Simulation summary

HSE06 on r²SCAN geometries predicts that an O atom (bonded to 1 In, 1 Ga and 1 Zn at 1.83 to 2.25 Å) in non-crystalline In–Ga–Zn oxide with [In]:[Ga]:[Zn] = 3:1:1 (pristine structure from quench run 3) (remark: such values missed their lab check; a learned potential made the glass) has a nuclear quadrupole coupling constant C_Q of ¹⁷O of 3.76 MHz. LAK on r²SCAN geometries gives an O atom (bonded to 3 In and 1 Ga; 3.29 Å from the defect) at an O vacancy (charge 0; the missing O was bonded to 2 In and 1 Ga; nearest metals Ga at 1.1 Å, In at 2.0 Å, In at 3.0 Å, Zn at 3.2 Å and In at 3.6 Å) in amorphous InGaZnO4 (cooled at 270 K/ps) (remark: such values missed their lab check; a learned potential made the glass; includes a lasting rearrangement of the glass) a nuclear quadrupole coupling constant C_Q of ¹⁷O of -2.23 MHz.